Calculated properties

crystal & symmetry & system & method & remark & result & experiment \\
\hline
Br$_{4}$Ge & I$\bar{4}$2m, tetragonal & at 3 GPa & RS-DDH & - & calculated band gap 4.8 eV & - \\
RhTa & Pmma, orthorhombic & - & PBEsol & - & density of states within about 0.2 eV of the Fermi level 0.958 states/eV per atom; mean Fermi velocity 4.134 10⁵ m/s & - \\
Co$_{2}$Ir$_{2}$Ru & P$\bar{3}$m1, trigonal & 120° spiral spin structure & PBEsol & - & net moment 0.0 μB/atom & - \\
Ga2Al4P5As & P3m1 & -4.5% biaxial strain in the (0001) plane & DD-RSH-CAM & - & onset of strong absorption (10 per μm) 3.943 eV; reflectance at 589 nm 24.84 %; refractive index at 589 nm 2.987; extinction coefficient at 589 nm 0.000; refractive index at 193 nm 2.184; extinction coefficient at 193 nm 3.191 & - \\
Al$_{2}$CoPt & P2$_{1}$, monoclinic & +1.5% uniaxial strain parallel to [100] & optB86b-vdW & - & density of states within about 0.2 eV of the Fermi level 0.674 states/eV per atom; spin polarisation near the Fermi level -16.40 %; largest spin moment on one atom 0.508 μB & - \\
C$_{2}$N$_{2}$TiW$_{3}$ & P3m1, trigonal & - & HSE06 & - & calculated band gap 0.0 eV & - \\
Ru4Si3Ge3 & C222 & - & r2SCAN & - & energy of formation -0.4 eV/atom & - \\
γ-MnS & P63mc & at 2 GPa & BLYP & not the ground state & density of states within about 0.2 eV of the Fermi level 0.282 states/eV per atom; mean Fermi velocity 1.272 10⁵ m/s; spin polarisation near the Fermi level -67.66 %; largest spin moment on one atom 4.215 μB & MnS (wurtzite, P63mc) at ambient pressure: ordered moment 5 μB (for Mn) \\
Cu$_{2}$Ni$_{6}$Zn & Fmmm, orthorhombic & - & HSE06 & doubtful: the cell isn't fully relaxed & net moment 0.5 μB/atom & - \\
GaS & R$\bar{3}$m, rhombohedral & at 2 GPa & rev-vdW-DF2 & doubtful & mean electron mass 0.33 m_e & - \\
K2ZnS2 & Ibam & - & PET-OMAD-S (machine-learned potential) & - & energy of formation -1.1 eV/atom & - \\
AsBi & C2/m, monoclinic & - & MS-B86bl & - & volume 29 Å³/atom & - \\
Al$_{6}$As$_{2}$PSb$_{3}$ & Cm, monoclinic & - & rMS-RPBEl & doubtful: it includes the strain energy of another functional's geometry & energy of formation -0.3 eV/atom & - \\
Cd$_{2}$O$_{8}$Pb$_{3}$ & C2/m, monoclinic & - & PBEsol & - & volume 15 Å³/atom & - \\
CGe$_{3}$Sn$_{2}$ & P3m1, trigonal & - & r2SCAN+SOC & - & energy of formation 0.4 eV/atom & - \\
BGa$_{3}$InP$_{5}$ & R3m, rhombohedral & -2.25% equibiaxial strain in (11$\bar{2}$0) & GFN1-xTB (tight binding) & - & energy relative to the unstrained cell 9.936 meV/atom; mean in-plane stress, positive in tension -3.457 GPa & - \\